Calculated properties

SrRh2As2 (space group P21/c), (001) facet, 12.6 Å thick film by r2SCAN => D(E) averaged from about 0.4 eV below to about 0.4 eV above EF 0.372 states/eV per atom
CaPd4In2Sn (space group R-3m), neutral Ca-on-In antisite, 32-atom cell by PBEsol => D(E) averaged from about 0.4 eV below to about 0.4 eV above EF 0.343 states/eV per atom